With DFT-PBEsol, we obtain for a neutral Li interstitial in RbGeSbBr6 in P312 (27-atom cell, from the pure elements) (remark: doubtful: the cell's symmetry or starting geometry may have kept it from a lower structure) a formation energy E_f of -0.57 eV. With OFR2, we obtain for a neutral Pd vacancy in ZrPdSb in Pnma (24-atom cell, from the pure elements) (remark: doubtful: it includes the strain energy of another functional's geometry) a formation energy E_f of 0.87 eV. With r²SCAN+SOC, we obtain for a neutral Cu-on-Rh antisite (next to 4 Al and 4 Cu) in Rh4CuAl3 in Pmmm (32-atom cell, from the pure elements) a formation energy E_f of 0.78 eV. Calculations on neutral antisite Sc on the Ba sublattice (Sc_{Ba}) in BaScB₂O₆ in No. 148 (40-atom simulation cell, with respect to the elemental phases) with DFT-PBEsol yield a formation energy E_f of -0.10 eV. With DFT-PBEsol, we obtain for a neutral C self-interstitial (Cᵢ) in W₄C₃ in No. 166 (28-atom cell, C-rich growth conditions) a formation energy E_f of 0.23 eV. With MACE-MPA-0 (machine-learned potential), we obtain for neutral antisite Ir on the Co sublattice (Ir_{Co}) in ScIrCoB₂ in No. 119 (25-atom simulation cell, with respect to the elemental phases) a formation energy E_f of 0.11 eV. With PET-OMAD-S (machine-learned potential), we obtain for a neutral missing Mo atom (V_{Mo}) (site 2 of 2) in Mo₂RhPt in No. 25 (32-atom simulation cell, with respect to the elemental phases) a formation energy E_f of 2.42 eV. Calculations on a neutral Ni-on-Pt antisite in Fe3PtNi4 in Pmmm (32-atom cell, from the pure elements) with DFT (r2SCAN) yield a formation energy E_f of 0.16 eV. Calculations on neutral antisite Mg on the Zn sublattice (Mg_{Zn}) (site 3 of 5) in MgZn₅S₅Se in No. 8 (36-atom simulation cell, with respect to the elemental phases) with DFT (r2SCAN) yield a formation energy E_f of -1.23 eV. With vdW-DF-cx, we obtain for a neutral Al vacancy (next to 4 Co and 4 Ni) in Co2NiAl3 in P4/mmm (24-atom cell, from the pure elements) (remark: doubtful: it includes the strain energy of another functional's geometry) a formation energy E_f of 2.84 eV. With DFT (LDA), we obtain for neutral antisite Cd on the Te sublattice (Cd_{Te}) in wurtzite CdTe (36-atom cell, Te-rich growth conditions) (remark: doubtful: it includes the strain energy of another functional's geometry) a formation energy E_f of 3.70 eV. With DFT-PBEsol, we obtain for a neutral Mg interstitial in MgFe2P2O8 in P1 (26-atom cell, from the pure elements) (remark: doubtful: a reported test of magnetic order or of stability may not show what is said of it) a formation energy E_f of -1.52 eV. Calculations on a neutral Cu interstitial in CaMg2S3 in Immm (30-atom cell, from the pure elements) with DFT-PBEsol yield a formation energy E_f of 2.92 eV. With r²SCAN+rVV10, we obtain for a neutral Ta-on-Cr antisite in TaMo2CrN2 in P4mm (24-atom cell, from the pure elements) a formation energy E_f of -1.45 eV. With SCAN+rVV10, we obtain for a neutral missing Ru atom (V_{Ru}) (site 2 of 5) in CrRu₅ in No. 8 (36-atom cell, Cr-rich growth conditions) (remark: doubtful: it includes the strain energy of another functional's geometry) a formation energy E_f of 3.00 eV. With PET-OMat-S (machine-learned potential), we obtain for a neutral missing Ti atom (V_{Ti}) (site 2 of 3) in Ti₃CuAl₈ in No. 44 (24-atom simulation cell, with respect to the elemental phases) a formation energy E_f of 1.75 eV. With hybrid DFT (HSE06), we obtain for a neutral missing C atom (V_{C}) in TaNbCN in No. 186 (32-atom simulation cell, with respect to the elemental phases) (remark: doubtful: it includes the strain energy of another functional's geometry) a formation energy E_f of 1.61 eV. Calculations on a neutral Zn vacancy (next to 10 Zn) in ZrPdZn11 in P-1 (26-atom cell, from the pure elements) with r²SCAN+D3(BJ)-ATM yield a formation energy E_f of 0.84 eV. Calculations on neutral antisite Se on the Pb sublattice (Se_{Pb}) (site 4 of 4) in Pb₇S₄Se₃ in No. 12 (42-atom simulation cell, with respect to the elemental phases) with hybrid DFT (HSE06) yield a formation energy E_f of 2.33 eV. With optPBE-vdW, we obtain for a neutral Ga interstitial in Ca2Au4AgGa3 in P-4m2 (30-atom cell, from the pure elements) (remark: doubtful: it includes the strain energy of another functional's geometry) a formation energy E_f of 0.93 eV. Calculations on a neutral missing vanadium atom (Va_{V}) (site 1 of 2) in Na₂SVO₄F₃ in No. 2 (44-atom simulation cell, with respect to the elemental phases) with DFT (r2SCAN) yield a formation energy E_f of 7.61 eV. Calculations on neutral antisite La on the Pd sublattice (La_{Pd}) (9-fold site) in LaPdTl in No. 157 (27-atom simulation cell, with respect to the elemental phases) with r²SCAN+SOC (remark: doubtful: it includes the strain energy of another functional's geometry) yield a formation energy E_f of 3.00 eV. With DFT-PBEsol, we obtain for neutral antisite Ge on the Al sublattice (Ge_{Al}) in Ca₃AuAl₃Ge₂ in No. 157 (27-atom simulation cell, with respect to the elemental phases) a formation energy E_f of 0.46 eV. Calculations on a neutral Ga vacancy (site 2 of 2) in Ga3AlSb4 in C2221 (32-atom cell, from the pure elements) with hybrid DFT (HSE06) (remark: doubtful: it includes the strain energy of another functional's geometry) yield a formation energy E_f of 3.20 eV.